[HSE06 ΔSCF on r²SCAN geometries] a-InGaZnO₄ obtained at a quenching rate of 3 K ps⁻¹, Zn atom (neighbours O at 1.85, 1.90 and 2.02 Å; H at 1.66 Å; nearest metal Zn at 2.81 Å; 1.62 Å from the defect) at an O vacancy holding one H (charge -1; as H on metal; the missing O was bonded to 1 In, 1 Ga and 2 Zn; nearest metals Zn at 1.6 Å, Zn at 1.9 Å, Ga at 2.2 Å, In at 2.6 Å and Ga at 3.0 Å) (remark: not checked against measurements; a learned potential made the glass; metals trap two of the electrons, and in HSE06 such forms are almost never as stable as charge +1; without the cell's charged background, about 0.2 eV higher per unit of positive charge): ΔBE(Zn 2p) relative to the Zn mean in the defect-free film = 0.20 eV
[PBEsol + defect scattering theory] Al3Zr [I4/mmm], W on Al's site, the 4e Al site, D023 structure (remark: not checked against measurements): direction-averaged residual resistivity per atomic percent in the dilute limit = 48.1 μΩ cm per at.%